Calculated properties

EAM (force field) gives Ag₉Cu (P4/mmm) a bulk modulus of 109 GPa.